{"formula": "Hf4CO", "sg": "P2/m", "xc": "hybrid DFT (HSE06)", "Debye characteristic temperature from elastic data [K]": 371.3}
{"formula": "Cs2AuH5", "sg": "I4mm, no. 107", "xc": "DFT (PBEsol)", "Debye characteristic temperature from elastic data [K]": 127.8}
{"formula": "ordered MoGe0.5Si1.5", "sg": "P4mm, no. 99", "xc": "DFT (PBEsol)", "Debye characteristic temperature from elastic data [K]": 693.1}
{"formula": "Al5NP3Sb", "sg": "Cm", "xc": "SevenNet-l3i5 (machine-learned potential)", "Debye characteristic temperature from elastic data [K]": 414.2}
{"formula": "B2CSe", "sg": "I-42d, no. 122", "xc": "DFT (PBEsol)", "Debye characteristic temperature from elastic data [K]": 949.3}
{"formula": "ordered Hf0.75Ti0.25Sn2", "sg": "P422, no. 89", "xc": "PET-OMat-S (machine-learned potential)", "Debye characteristic temperature from elastic data [K]": 205.8}
{"formula": "Ti3Ta3Si4", "sg": "Amm2, no. 38", "xc": "DFT (PBEsol)", "Debye characteristic temperature from elastic data [K]": 496.5}
{"formula": "CuInSSe", "sg": "Cc, no. 9", "xc": "DFT (PBEsol)", "Debye characteristic temperature from elastic data [K]": 253.9}
{"formula": "CaGeSe2", "sg": "Pm", "xc": "DFT (PBEsol)", "Debye characteristic temperature from elastic data [K]": 261.1}
{"formula": "Rb2CsTeH", "sg": "P4/mmm", "xc": "DFT (PBEsol)", "Debye characteristic temperature from elastic data [K]": 157.7}
{"formula": "HfTaN", "sg": "P3m1", "xc": "DFT (PBEsol)", "Debye characteristic temperature from elastic data [K]": 409.7}
{"formula": "BaSnTe2", "sg": "R-3m, no. 166", "xc": "DFT (PBEsol)", "Debye characteristic temperature from elastic data [K]": 185.7}
{"formula": "ordered In0.5Ga0.5P0.25Sb0.25As0.5", "sg": "Pm, no. 6", "xc": "PET-OMat-S (machine-learned potential)", "Debye characteristic temperature from elastic data [K]": 262.2}
{"formula": "Au4Ge4Bi3Sb", "sg": "P3m1, no. 156", "xc": "DFT (PBEsol)", "Debye characteristic temperature from elastic data [K]": 135.6}
{"formula": "CsRbCaH4", "sg": "I4mm", "xc": "PBEsol+D3(BJ)", "Debye characteristic temperature from elastic data [K]": 246.4}
{"formula": "RbAgF5", "sg": "C2/m", "xc": "DFT (PBEsol)", "Debye characteristic temperature from elastic data [K]": 215.2}
{"formula": "Tl3In2I5", "sg": "C2/m, no. 12", "xc": "DFT (PBEsol)", "Debye characteristic temperature from elastic data [K]": 106.5}
{"formula": "Rh2ZnAl", "sg": "P4/mmm, no. 123", "xc": "DFT (PBEsol)", "Debye characteristic temperature from elastic data [K]": 467.1}
{"formula": "Sc2NbZn", "sg": "P4/mmm, no. 123", "xc": "DFT (PBEsol)", "Debye characteristic temperature from elastic data [K]": 353.5}
{"formula": "Ba2SrCl6", "sg": "P-62m, no. 189", "xc": "DFT (PBEsol)", "Debye characteristic temperature from elastic data [K]": 236.1}
{"formula": "AlNbO4", "sg": "I41md, no. 109", "xc": "AM05", "Debye characteristic temperature from elastic data [K]": 698.8}
{"formula": "La3Zn2Sn2", "sg": "Immm, no. 71", "xc": "DFT (PBEsol)", "Debye characteristic temperature from elastic data [K]": 222.4}
{"formula": "WRuAg2", "sg": "Ama2, no. 40", "xc": "DFT (PBEsol)", "Debye characteristic temperature from elastic data [K]": 268.5}
{"formula": "ordered SrTe0.25Se0.75", "sg": "R-3m, no. 166", "xc": "DFT (PBEsol)", "Debye characteristic temperature from elastic data [K]": 250.4}